First-principles data

HSE06 hybrid DFT gives TmMgInBr6 [P-31c] (remark: 4f levels left out) a theoretical band-gap energy of 3.9 eV.
HSE06 hybrid DFT predicts that Hg2Zn2O2(SeO4)2·H2O [Pbcm] has a theoretical band-gap energy of 3.4 eV.